First-principles data

With DFT (PBE), we obtain for Zr2N2O in P21/m, No. 11 (-1.5% isotropic strain within the (001) plane) a longest distance from Zr to its first shell of neighbours of 2.307 Å and a strain normal to the (001) plane of 1.396 %.

With DFT (PBE), we obtain for HfZrO4 in Pc (-3% biaxial strain in the (001) plane) a longest distance from Zr to its first shell of neighbours of 2.323 Å and a strain normal to the (001) plane of 2.930 %.

Calculations on ZrTi2N3 in Immm, No. 71 (-0.5% isotropic strain within the (001) plane) with DFT (r2SCAN) yield a longest distance from Zr to its first shell of neighbours of 2.236 Å and a strain normal to the (001) plane of 0.330 %.

With DFT (r2SCAN), we obtain for HfZr2GeO8 in Amm2, No. 38 (under 1.5 GPa) a longest distance from Zr to its first shell of neighbours of 2.056 Å and a change in volume of -0.872 %.

Calculations on HfZrTi2O8 in C222 with DFT (PBEsol) yield a longest distance from Zr to its first shell of neighbours of 2.160 Å.

Calculations on ZrP2 in Pnma, No. 62 (+2% [010] uniaxial strain) with DFT (PBE) yield a longest distance from Zr to its first shell of neighbours of 2.813 Å and a mean transverse strain of -0.426 %.

Calculations on ZrTiSi2 in Pmn21, No. 31 (-2% isotropic strain within the (010) plane) with DFT (PBE) yield a longest distance from Zr to its first shell of neighbours of 2.960 Å and a strain normal to the (010) plane of 1.809 %.

With DFT (r2SCAN), we obtain for ZrSi2O6 in C222, No. 21 (+1.2% isotropic strain within the (001) plane) a longest distance from Zr to its first shell of neighbours of 1.956 Å and a strain normal to the (001) plane of -1.586 %.

Calculations on ZrTi3Si3Ge in Pm, No. 6 (+1.6% isotropic strain within the (001) plane) with DFT (PBEsol) yield a longest distance from Zr to its first shell of neighbours of 2.917 Å and a strain normal to the (001) plane of -1.351 %.

Calculations on NbZr3N4 in Cmmm with DFT (PBE) yield a longest distance from Zr to its first shell of neighbours of 2.284 Å.

With DFT-LDA, we obtain for Pb2HfZrO6 in P4/mmm, No. 123 (remark: doubtful) a longest distance from Zr to its first shell of neighbours of 2.063 Å.

With DFT (PBEsol), we obtain for HfZrNi2Al2 in Amm2, No. 38 (+1% isotropic strain within the (001) plane) a longest distance from Zr to its first shell of neighbours of 3.003 Å and a strain normal to the (001) plane of -0.892 %.

With DFT (PBEsol), we obtain for ZrMo5N6 in C2/m, No. 12 (+2% isotropic strain within the (010) plane) a longest distance from Zr to its first shell of neighbours of 2.266 Å and a strain normal to the (010) plane of -1.346 %.

With DFT (PBEsol), we obtain for orthorhombic perovskite SrZrO3 in Pnma, No. 62 (-1.5% [010] uniaxial strain) a longest distance from Zr to its first shell of neighbours of 2.103 Å and a mean transverse strain of 0.366 %.

With DFT (PBEsol), we obtain for ZrPt3Si3Ge in Pm, No. 6 (-2% isotropic strain within the (001) plane) a longest distance from Zr to its first shell of neighbours of 3.329 Å and a strain normal to the (001) plane of 2.796 %.

Calculations on Hf3ZrO8 in Pmm2 with DFT (PBEsol) yield a longest distance from Zr to its first shell of neighbours of 2.072 Å.

With DFT (r2SCAN), we obtain for Hf3ZrTiN5 in Imm2, No. 44 (-1.5% isotropic strain within the (001) plane) a longest distance from Zr to its first shell of neighbours of 2.304 Å and a strain normal to the (001) plane of 1.049 %.

With DFT (PBE), we obtain for Hf3ZrC2N2 in C2/m, No. 12 (+1.2% isotropic strain within the (001) plane) a longest distance from Zr to its first shell of neighbours of 2.355 Å and a strain normal to the (001) plane of -0.584 %.

Calculations on Zr2Ti3N5 in C2/m, No. 12 (-1.2% [001] uniaxial strain) with DFT (PBE) yield a longest distance from Zr to its first shell of neighbours of 2.291 Å and a mean transverse strain of 0.337 %.

Calculations on HfZr3O8 in Amm2, No. 38 (-3% isotropic strain within the (001) plane) with DFT (r2SCAN) yield a longest distance from Zr to its first shell of neighbours of 2.047 Å and a strain normal to the (001) plane of 1.546 %.

With DFT (PBE), we obtain for ZrNbTi2O8 in C222 (+0.8% biaxial strain in the (010) plane) a longest distance from Zr to its first shell of neighbours of 2.125 Å and a strain normal to the (010) plane of -1.136 %.

Calculations on Zr2Nb3CN4 in Immm with DFT (PBE) yield a longest distance from Zr to its first shell of neighbours of 2.274 Å.

With DFT (PBE), we obtain for Ba4HfZrTi2O12 in Amm2 (+1% biaxial strain in the (100) plane) a longest distance from Zr to its first shell of neighbours of 2.169 Å and a strain normal to the (100) plane of -0.614 %.

Calculations on Hf3ZrN2 in Amm2, No. 38 with DFT (r2SCAN) yield a longest distance from Zr to its first shell of neighbours of 2.280 Å.